Computed values

Crystal & Space group & Case & Theory & Remark & Result \\
\hline
S substituting for Al at the Σ5 (210)[001] symmetric tilt grain boundary in RuAl with the CsCl structure & - & substitutional at an Al site 0.2 Å from the GB plane, one solute per 1.19 nm² & r2SCAN & not checked against measurements & segregation energy relative to a substitutional site in bulk RuAl (negative = favorable segregation) -0.34 eV \\
a-InGaZnO₄ functionalized with OH at 6.9 groups/nm² & - & Cl atom (bonded to Al; accepting an H bond from O; one of 2 alike) of intact adsorbed AlCl3, adsorbed at a surface density of 0.86 × 10¹⁴ per cm² & r²SCAN on r²SCAN+rVV10 geometries & one small patch, and a learned potential made the glass; the surface is metastable, as it has a lower form; a bond of the surface opens & ground-state QTAIM charge of Cl -0.81 e; final-state partial charge on Cl from Bader analysis, including the charge of the core hole 0.02 e; increase in the adsorbate's Bader electron population with the core hole (an overestimate of the charge transfer) 0.13; range of initial-state Cl 2p3/2 core-level shifts among like atoms (max − min) 0.16 eV \\
adsorbate-free Ir(111) & - & surface Ir atom (bonded to 9 Ir, and to Mo of the adsorbate; 0.2 Å above the adsorbate-free surface's top heavy atom) beside the adsorbed product of the step MoF6 → MoF5* + F*, adsorbed at a surface density of 0.98 × 10¹⁴ per cm² & PBEsol ΔSCF on r²SCAN+rVV10 geometries & its lab check passed, but had no case like this; the product may have lower forms & Ir 4f7/2 BE (vs. EF, one-point calibration to experiment) 60.88 eV; ΔEB(Ir 4f7/2) relative to the substrate line 0.07 eV \\
the gas-phase dissociative ionization e⁻ + MoF2Cl → MoFCl + F⁺ + 2 e⁻ & - & - & B2GP-PLYP-D3(BJ)//ωB97X-D3(BJ) & not checked against measurements & thermochemical threshold Eth(0 K) 22.70 eV \\
Si(110), with one H on each top Si atom, after replacing 9.6 H per nm² by Cl & - & removal of one surface atom as SiCl4(g), 1.25 nm² cell & RPBE//r²SCAN+rVV10 & not checked against measurements; an upper bound & ΔE_rem (minimum over sites found, any ligands supplied by the surface) 0.50 eV \\
hydroxylated α-Al₂O₃(0001) surface with 15.3 bridging OH groups per nm² & - & Si atom (bonded to 3 Cl and Si) of intact adsorbed Si2Cl6, adsorbed at a surface density of 0.73 × 10¹⁴ per cm² & HSE06 ΔSCF on r²SCAN+rVV10 geometries & not checked against measurements; partly dissociated, with a bond stretched by over 18%; a bond of the surface opens & Si 2p3/2 binding energy shift relative to Si bonded to 3 Cl and Si in gas-phase Si₂Cl₆ -2.77 eV \\
the aqueous conversion of [Ta(O2)(OH)4(H2O)]⁻ (distorted pentagonal bipyramidal, singlet, ligand bound by 2 O) to [TaO(O2)(OH)2(H2O)]⁻ (octahedral, singlet, ligand bound by 2 O) & - & balanced by liquid water; ligand, in any protonation state: peroxide & PBE0-D3(BJ)/SMD//B3LYP-D4 with no outer waters & not checked against measurements & standard-state Gibbs free energy change (25 °C) 3.2 kJ/mol \\
N vacancy near the interface of Si₃N₄ on polar GaN surfaces & - & 1.4 Å into the GaN from interface 1, the Ga face, (0001), of GaN against Si3N4, total charge +1, reaction: the N vacancy + H2 → 2 H on its cations & r²SCAN + harmonic transition-state theory & one path at one site in one model; only H's modes are counted, with one too many at the saddle; no tunnelling; not checked against measurements & reverse H/D kinetic isotope effect at 125 °C 0.6; reverse H/D kinetic isotope effect at 400 °C 0.7 \\
polar orthorhombic hafnium(IV) oxide & Pca2₁ & silicon substituting for hafnium (Si_Hf), charge +1, spin 1/2, about C1 symmetry, nucleus: Hf with 7 O at 2.01 to 2.48 Å, 2.48 Å from the atom with the most spin & HSE06 & the electron may be partly the host's own & spin-up minus spin-down electron count in the atom's Voronoi cell -0.004 electrons; d-projected spin magnetization within the atom's PAW sphere -0.003 electrons \\
Sc₃NiSi₃ & C2/m & r2SCAN cell and atomic positions, with c > a > b & LAK & - & ⟨vF⟩ 3.14 ×10⁵ m/s \\
Sc(acac)3 adsorbed on Al/Sc-terminated Al3Sc(111) & - & acac: acetylacetonate & detailed balance with unit sticking on rev-vdW-DF2 & this method missed its lab check on binding energies & log₁₀ of the desorption rate coefficient in s⁻¹ at 200 °C -8.9; log₁₀ of the desorption rate coefficient in s⁻¹ at 300 °C -3.4; log₁₀ of the desorption rate coefficient in s⁻¹ at 400 °C 0.4 \\
clean β-Si₃N₄(0001) surface & - & surface N atom (bonded to 2 Si, and to Hf of the adsorbate; 0.4 Å below the adsorbate-free surface's top heavy atom; one of 3 alike) beside the adsorbed product of the step HfCl3* → HfCl2* + Cl* (earlier: HfCl4 dissociates at its bond to Cl), adsorbed at a surface density of 0.67 × 10¹⁴ per cm² & r²SCAN ΔSCF on r²SCAN+rVV10 geometries & its lab check passed, but had no case like this; the surface is metastable, as it has a lower form; the product may have lower forms & N 1s binding energy (referenced to the vacuum level of the adsorbate-free surface, calibrated to one measured line) 401.83 eV; ΔEB(N 1s) relative to the substrate line -0.80 eV; initial-state contribution to the substrate-referenced nitrogen 1s binding-energy shift -0.55 eV; final-state term of ΔEB(N 1s) relative to the substrate peak -0.25 eV \\
1T-SnS₂ (monolayer, free-standing), defect: Sn adatom & - & - & HSE06 & depends on the cell's size; not checked against measurements & binding energy of the free neutral atom to the sheet (positive if bound) 2.17 eV \\
gaseous CuF(NH2) & - & name: amidofluorocopper & binary-encounter-Bethe (BEB) theory on Hartree-Fock orbitals with an ωB97M-V threshold & not checked against measurements; Hartree-Fock's electronic state may differ from DFT's & maximum of the total ionization cross section σ_ion(E) for electron collisions 6.21 Å²; incident electron energy at maximum ionization cross section 125 eV \\
isolated neutral Kr–Cd atom pair & - & lowest potential curve found, separated-atom asymptote set to zero & scalar-relativistic r²SCAN & not checked against measurements & interaction energy at a separation of 0.7 Å 865.1 eV; interaction energy at a separation of 0.8 Å 531.7 eV; interaction energy at a separation of 0.9 Å 326.2 eV; interaction energy at a separation of 1 Å 204.1 eV; interaction energy at a separation of 1.1 Å 131.5 eV; interaction energy at a separation of 1.2 Å 87.17 eV \\
the gas-phase reaction SiMe(NMe2)3 → SiHMe(NMe2)2 + MeN=CH2 & - & - & transition-state theory on ωB97M(2)//PBE0-D3(BJ) & not checked against measurements & common logarithm of the unimolecular rate coefficient in the high-pressure limit (s⁻¹), 200 °C -24.5; common logarithm of the unimolecular rate coefficient in the high-pressure limit (s⁻¹), 300 °C -17.9; common logarithm of the unimolecular rate coefficient in the high-pressure limit (s⁻¹), 400 °C -13.3 \\